Computed values

Within PBEsol+D3(BJ), Sn₄S₆TeSe [No. 160] (remark: doubtful: it includes the strain energy of another functional's geometry) is found to have an energy of mixing from Sn2S3Se and Sn2S3Te in the R-3m structure of 3.698 meV/atom. Within PET-MAD-S 1.6 (machine-learned potential), the neutral N vacancy (VN) (4-fold site) in RuCaN₂ [No. 160] (28-atom simulation cell, with respect to the elemental phases) is found to have a formation energy of 0.39 eV. The (110) surface of zinc-blende AlP [F-43m] (11.6 Å film) was studied in DFT (PBE), where its ionization potential equals 5.73 eV. The neutral N vacancy (VN) (site 1 of 2) in beta-trisilicon tetranitride (42 atoms/cell) was studied in DFT (r2SCAN), where its calculated widest gap near the Fermi level equals 2.646 eV and its calculated gap between filled and empty levels equals 0.000 eV. Measurements on undoped Si3N4 (amorphous) find a band gap of 4.8 eV (photoelectron spectroscopy).